First-principles data

At the RPBE level, monoclinic Co3NiCu2 (space group Cm) (+2% uniaxial deformation along [010]) shows a calculated VBM–CBM gap of 0.00 eV.

At the SevenNet-l3i5+D3(BJ) (machine-learned potential) level, trigonal K4SbTaO6 (space group P3) (-1.5% uniaxial deformation along [0001]) shows an energy difference ΔE with respect to the unstrained lattice of 1.479 meV atom⁻¹ and a tension-positive uniaxial stress of -1.898 GPa.

At the PET-OMAD-S (machine-learned potential) level, In4PAs3 (space group R3m) (remark: without LO-TO splitting) shows an ω_max(Γ) of 309 cm⁻¹.

At the SCAN level, zinc-blende AlP (space group F-43m) shows a total energy per atom referenced to the wurtzite (B4) structure of -4.78 meV atom⁻¹.

According to SevenNet-0 (machine-learned potential), monoclinic Hf6TaNbC8 (space group C2/m) has a G_Hill of 143.6 GPa, an E_Hill of 364.8 GPa, a Poisson's ratio (Hill) of 0.270, a polycrystalline longitudinal sound velocity of 6.107 km/s, a polycrystalline shear wave velocity of 3.426 km/s and a Debye temperature from elastic wave velocities of 492.8 K.

At the DFT-r2SCAN level, Sr3InNiO6 (space group R-3c) shows a magnetic moment per atom of 0.09 μ_B/atom.

According to DFT-PBE, hexagonal AgInPCl (space group P-6m2) has a ρ of 4.523 g/cm^3, a mean nearest-neighbour distance of 2.696 Å, a unit-cell parameter a of 4.669 Å, a unit-cell edge length c of 5.621 Å and a mean Ag-site bond distance (CN = 2) of 2.696 Å.

At the DFT-PBEsol level, cubic Ca2FeCoO6 (space group Fm-3m) shows a magnetic moment per atom of 0.53 μ_B/atom.